At the r²SCAN level, Mg2Zn4SSe5 (space group Cm) shows a hole effective mass (harmonic mean over directions) of 0.413 m₀. At the PBEsol level, Cd2 K2 Sr1 Te4 (space group C2/m, no. 12) (-2.4% biaxial strain parallel to (010), zero out-of-plane strain) (remark: doubtful) shows a hole effective mass (harmonic mean over directions) of 0.642 m₀. According to TASK, Cu1 Sc1 Se2 (space group R-3m, no. 166) has a hole effective mass (harmonic mean over directions) of 0.465 m₀. At the LDA level, Cl3 I1 (space group P-1, no. 2) shows a hole effective mass (harmonic mean over directions) of 2.324 m₀.